Simulation summary

Formula & Symmetry & Method & Remark & Electron effective mass [m_e] \\
\hline
trigonal SrCa$_{2}$As$_{2}$ & P$\bar{3}$m1 & mBEEF & - & 0.77 \\
Cs3TeO4H & P-43m & r²SCAN & - & 0.97 \\
rhombohedral Pb$_{4}$CdSe$_{2}$Te$_{3}$ & R3m & r²SCAN & - & 0.19 \\
orthorhombic Ag$_{3}$Cl$_{2}$At & Imm2 & LDA (VWN) & - & 0.15 \\
monoclinic La2SeSO6Cl2 & No. 6 & PBEsol & doubtful: two programs disagree under PBEsol & 3.18 \\
Mg2Cd4Se5Te & P3m1 & vdW-DF & - & 0.10 \\
PbHg2ZnTe4 & P3m1 & r²SCAN & - & 0.08 \\
hexagonal LiSrSb & P6$_{3}$/mmc & LDA & - & 0.35 \\
cubic lithium orthoantimonate & P$\bar{4}$3n & PBEsol & - & 0.50 \\
monoclinic Cu$_{2}$CrGaO$_{4}$ & C2/m & r²SCAN & - & 0.60 \\
cubic LiZrRhGe & F$\bar{4}$3m & PBEsol & doubtful & 5.08 \\
orthorhombic Al$_{2}$NP & Pmc2$_{1}$ & PBEsol & - & 0.24 \\